Computed values

Compound & Symmetry & System & Functional & Remark & Result \\
\hline
orthorhombic Y2Pt4Ga3Si & C222 & point defect Pb_{Ga} (4-fold site), 1 out of 9 & rMS-RPBEl & - & average DOS within approximately ±0.4 eV of the Fermi level 0.431 states/eV per atom \\
triclinic SrZn3Ga9 & P-1 & neutral point defect Sr_{i}, 26-atom simulation cell & DFT-r2SCAN & doubtful: a label or description may not fit the structure that was computed & average DOS within approximately ±0.4 eV of the Fermi level 0.305 states/eV per atom \\
tetragonal Y2IrAuC & P4/mmm & point defect Ni_{Au}, 25% Ni substitution & r²SCAN+SOC & - & average DOS within approximately ±0.4 eV of the Fermi level 0.371 states/eV per atom \\
rhombohedral Pt3Cu4Al & R3m & - & DFT (LDA) & - & average DOS within approximately ±0.4 eV of the Fermi level 0.564 states/eV per atom \\
tetragonal Zr3TiN4 & I4/mmm & - & WC & - & average DOS within approximately ±0.4 eV of the Fermi level 0.399 states/eV per atom \\
beta-CoGa & - & - & DFT-PBEsol & - & average DOS within approximately ±0.4 eV of the Fermi level 0.624 states/eV per atom \\
rhombohedral Ti3NbN & R-3m & - & DFT-r2SCAN & - & average DOS within approximately ±0.4 eV of the Fermi level 0.614 states/eV per atom \\
Ni4InAuZn2 & Cmmm & - & DFT-PBEsol & - & average DOS within approximately ±0.4 eV of the Fermi level 0.502 states/eV per atom \\
orthorhombic MnFe2Ni9 & Cmmm & point defect Ag_{Ni} (site 4 of 4), 11.1% Ag substitution & LDA (VWN) & - & average DOS within approximately ±0.4 eV of the Fermi level 0.875 states/eV per atom; near-EF spin polarization -40.55 %; net magnetic moment of the simulation cell (spin only) 13.86 μ_B; maximum local spin moment 3.363 μ_B \\
tetragonal CaPt2O4 & P4_2/mmc & neutral point defect N_{i}, 28-atom simulation cell & DFT-PBEsol & - & average DOS within approximately ±0.4 eV of the Fermi level 0.423 states/eV per atom \\
HfTiSe2Te2 & P3m1 & As substituting for Te (site 1 of 4), 1 in 12 & HSE06+D3(BJ) & - & average DOS within approximately ±0.4 eV of the Fermi level 0.220 states/eV per atom \\
SrY3In4 & P4/mmm & neutral Y-on-Sr antisite, 32-atom cell & DFT-r2SCAN & - & average DOS within approximately ±0.4 eV of the Fermi level 0.550 states/eV per atom \\